Simulation summary

In2Ga5P2As5 (P1), aluminum substituting for indium (next to 4 As), 1 in every 4 substituted by r2SCAN+D3(BJ)-ATM → ΔE_sub -0.56 eV
TiPt4S3Se7 (P3m1), As substituting for S (site 1 of 3), 1 in 9 by PET-MAD-S 1.6 (machine-learned potential) (remark: doubtful: it includes the strain energy of another functional's geometry) → ΔE_sub 0.53 eV
KAuS3 (C2/c), cesium substituting for potassium, 1 in every 6 substituted by AM05 (remark: doubtful: it includes the strain energy of another functional's geometry) → ΔE_sub -0.18 eV
TiO2-II, phosphorus substituting for titanium, 1 in every 16 substituted by DFT-r2SCAN → ΔE_sub 5.49 eV
CdAs2 (I4_122), gold substituting for arsenic, 1 in every 16 substituted by DFT-HSE06 (remark: doubtful: it includes the strain energy of another functional's geometry) → ΔE_sub 1.43 eV
1T-TiS2 (P-3m1), Ge substituting for Ti, 1 in 9 by HSE06+D3(BJ) (remark: doubtful: it includes the strain energy of another functional's geometry) → ΔE_sub 4.15 eV
InGa5Sb6 (P2), titanium substituting for gallium (site 2 of 3), 1 in every 10 substituted by MACE-MPA-0 (machine-learned potential) → ΔE_sub 1.01 eV
Ni7Si (Fm-3m), aluminum substituting for silicon, 1 in every 4 substituted by MACE-MPA-0 (machine-learned potential) → ΔE_sub -0.01 eV
PtPdNi6 (P4/mmm), indium substituting for palladium, 1 in every 4 substituted by optPBE-vdW (remark: doubtful: it includes the strain energy of another functional's geometry) → ΔE_sub -0.15 eV
TaSi3C4 (Amm2), scandium substituting for tantalum, 1 in every 4 substituted by DFT-r2SCAN → ΔE_sub -1.56 eV
TaAu5 (Amm2), molybdenum substituting for tantalum, 1 in every 6 substituted by r2SCAN+SOC (remark: doubtful: it includes the strain energy of another functional's geometry) → ΔE_sub 0.82 eV
W3SnS4Se4 (Pm), phosphorus substituting for sulfur (site 1 of 4), 1 in every 8 substituted by rVV10 → ΔE_sub 1.52 eV
Rh7Pt (Fm-3m), Pd substituting for Pt, 1 in 4 by r2SCAN+rVV10 → ΔE_sub 0.44 eV
tetragonal SnO, yttrium substituting for tin, 1 in every 16 substituted by rVV10 → ΔE_sub -3.00 eV
chalcopyrite CuBSe2 (I-42d), iodine substituting for selenium, 1 in every 16 substituted by DFT-HSE06 → ΔE_sub 2.56 eV
CaB2C2 (I4/mcm), indium substituting for calcium, 1 in every 8 substituted by DFT (LDA) (remark: doubtful: it includes the strain energy of another functional's geometry) → ΔE_sub 4.58 eV